{"compound": "Ga3AlP2As2", "space_group": "Amm2", "method": "r2SCAN meta-GGA", "lattice constant a [Å]": 3.936, "lattice constant b [Å]": 7.866, "lattice constant c [Å]": 11.12}
{"compound": "TiSn4S2Se8", "space_group": "No. 156", "system": "neutral antisite sulfur on the selenium sublattice (site 4 of 8), vs. pure elements, 45 atoms/cell", "method": "SCAN+rVV10", "remark": "doubtful: it includes the strain energy of another functional's geometry", "defect formation energy [eV]": -0.28}
{"compound": "Mg9La16Y2", "space_group": "No. 8", "system": "well-separated dopants", "method": "HSE06 hybrid DFT", "remark": "doubtful: it includes the strain energy of another functional's geometry", "interaction energy of the pair (negative for attraction) [eV]": -0.043}
{"compound": "Rb2CaZn2Se2S2", "space_group": "No. 8", "method": "HSE06 hybrid DFT", "mean distance from Se to its nearest neighbour [Å]": 2.466, "mean distance from S to its nearest neighbour [Å]": 2.361}